PBEsol (partly with r²SCAN force constants) + Boltzmann transport (3- and 4-phonon and isotope scattering) predicts that α-GaN (directionally averaged) (remark: only informally compared with measurements) has a lattice thermal conductivity at 300 K (free paths limited by boundaries to 20 nm) of 20.6 W/(m K), a lattice thermal conductivity at 300 K (free paths limited by boundaries to 100 nm) of 58.6 W/(m K) and a lattice thermal conductivity at 300 K (free paths limited by boundaries to 1000 nm) of 138 W/(m K). r²SCAN predicts that substitutional P on the Hf site (P_Hf) in monoclinic HfO₂ [P2₁/c, #14] (charge +1, C1 symmetry, local vibrational mode: the highest of 4) has a share of the mode's kinetic energy (on the defect's P) of 0.38, a share of the mode's kinetic energy (on an O 1.56 Å from the defect's P, the higher in share of 2 such) of 0.32, a share of the mode's kinetic energy (on an O 1.53 Å from the defect's P) of 0.18, a share of the mode's kinetic energy (on an O 1.59 Å from the defect's P) of 0.07 and a share of the mode's kinetic energy (on an O 1.56 Å from the defect's P, the lower in share of 2 such) of 0.02. HSE06-D3(BJ)//r²SCAN+rVV10 gives the reaction B(CH3)3(g) → B(CH3)2* + CH3* (dissociative adsorption; B(CH3)2 goes to the C atom and CH3 to the Si atom) at an atom of a step's edge and a top atom bonded to it (bare Si and bare C) on otherwise H-passivated 4H-SiC(000-1) surface with bilayer-high steps (2.62 nm² supercell) (remark: not checked against measurements) an adsorption energy before reaction (negative if bound) of -1.09 eV and a reaction energy (from the separated reactants to the product) of -3.02 eV. DD-PBE0 + transition-state theory with r²SCAN prefactors gives one H sitting in an O vacancy of amorphous In-Ga oxide having In:Ga = 1:2 (average over sites) (remark: a learned potential made the glass; not checked against measurements) a log10 of the lowest-barrier hop's rate per second (charge +1, from H on metal to a hydroxyl, at 100 °C) of -3.3, a log10 of the lowest-barrier hop's rate per second (charge +1, from H on metal to a hydroxyl, at 250 °C) of 1.5 and a log10 of the lowest-barrier hop's rate per second (charge +1, from H on metal to a hydroxyl, at 400 °C) of 4.1. r²SCAN with HSE06 band edges predicts that substitutional Bi on the La site (Bi_La) in A-La₂O₃ (growth conditions chosen to minimise the dopant's formation energy, chemical potentials of -1.83 eV (Bi) and -7.53 eV (La) referenced to the elements) (remark: not checked against measurements) has a formation energy with Fermi level at valence band top (charge 0) of 0.28 eV, a formation energy with Fermi level at valence band top (charge -1) of 4.61 eV, a formation energy with Fermi level at valence band top (charge -2) of 8.40 eV, a formation energy with Fermi level at valence band top (charge -3) of 12.54 eV, a formation energy with Fermi level at valence band top (charge -4) of 16.87 eV and a formation energy with Fermi level in mid gap of 0.28 eV. rev-vdW-DF2 gives an ordered monolayer of the thiol C12H26S (R-SH → RS* + ½ H2, R = dodecyl) on adsorbate-free Rh(111) surface (coverage 5.36 molecules nm⁻², 1 per surface cell) a number of gauche bonds in the tails of 0 per cell, a mean number of bonds to the surface of 3 per molecule and a mean bond length from the molecule's S to the surface's Rh of 2.45 Å. rev-vdW-DF2//r²SCAN+rVV10 gives the reaction BCl3 → BCl2* + Cl* (opening one of the surface's Si-Si bonds) on Si(100)-(2×1) with two Cl per dimer, one on each dimer atom (surface cell area 1.18 nm²) (remark: r2SCAN+rVV10 missed its lab check on barriers) an activation barrier (from the adsorbed state) of 2.69 eV and a transition-state energy (relative to the separated reactants) of 2.46 eV. RPBE//rev-vdW-DF2 gives the reaction cyclo[CCH(O)CH2CH2CCHCH2CH2]* → cyclo[CCH(O)CH2CH2CCHCH2CH]* + H* on Ru(0001) an activation barrier from the adsorbed reactant of 0.38 eV. a mean-field microkinetic model on rev-vdW-DF2 (worse than guessing on published processes) gives thermal atomic layer deposition of Ir by sequential exposure of Ir(211) to (η⁵-C₅H₅)Ir(η⁴-C₄H₆) and H₂ (doses: 10 Pa for 2 s then 100 Pa for 10 s, with 5 s purges) (remark: this model missed its lab check; every site acts as a step edge in the model; the precursor already loosens a ligand as it lands; the model has no sink for the precursor's carbon, so any that stays limits growth; no sign that the precursor is stable; the precursor may go on decomposing, so the real window may end far lower; the film may be impure; by-products leave only because the model's crowding weakens their binding) a highest temperature of the ALD window (scanned from 50 to 400 °C) of 400 °C. r²SCAN gives substitutional Ga on the Zr site (Ga_Zr) in monoclinic ordered Hf₀.₅Zr₀.₅O₂ [P2₁, #4] (chemically ordered alloy) a Bader charge of the Ga atom (defect charge +1) of 2.02 e and a Bader charge of the Ga atom (defect charge -1) of 2.00 e. LAK on r²SCAN geometries gives an In atom (bonded to 5 O at 2.07 to 2.34 Å) in amorphous In-Ga oxide (In:Ga = 3:1) (defect-free, quenched sample 3) (remark: such values missed their lab check, which had only other elements; a learned potential made the glass) a quadrupole coupling C_Q of ¹¹⁵In of -257 MHz. transition-state theory on rev-vdW-DF2//r²SCAN+rVV10 predicts that the etch step *NbCl + *Cl → NbCl2(g) (the Nb is an adatom, and takes Cl from the terrace) on Nb(110) with 3.3×10¹⁴ Cl/cm² on its terrace (1.23 nm² supercell) (remark: not checked against measurements; its electronic state is in doubt; the products lie above the transition state; the saddle may be that of another motion) has a log10 of the rate constant of crossing the barrier in s⁻¹ (25 °C) of 5.9, a log10 of the rate constant of crossing the barrier in s⁻¹ (250 °C) of 8.9 and a log10 of the rate constant of crossing the barrier in s⁻¹ (600 °C) of 10.6. ωB97M-V//ωB97X-D3(BJ) predicts that the gas-phase dissociative electron attachment e⁻ + Si(tBu)Cl3 → SiCl3⁻ + tBu (remark: not checked against measurements) has a thermochemical threshold energy at 0 K of 0.70 eV. PBE0-D3(BJ)//ωB97X-D3(BJ) gives the SeO₂Cl⁻ + Cl dissociation channel of electron attachment to an isolated SeO₂Cl₂ molecule (remark: not checked against measurements) a thermochemical threshold energy at 0 K of -2.35 eV. r²SCAN ΔSCF on r²SCAN+rVV10 geometries predicts that a W atom (in C5O5W; bonded to 5 C, and to 3 Co of the surface) of reacted W(CO)6 (split into C5O5W (on Co) and CO (on Co)) on bare Co(0001) slab (surface coverage 1.19 nm⁻²) (remark: its lab check passed, but had no case like this; its calibration, in a metal, may not carry over; other products may be lower; less sure for a transition metal in a compound) has a core-level W 4f7/2 binding energy (from the Fermi level, calibrated to one measured line) of 30.96 eV. HSE predicts that the H interstitial paired with the H interstitial (Hᵢ–Hᵢ) in rhombohedral AlLaO₃ [R-3c, #167] (most stable geometry for each charge state) (remark: not checked against measurements) has a transition level above valence band (+2/0) of 3.37 eV.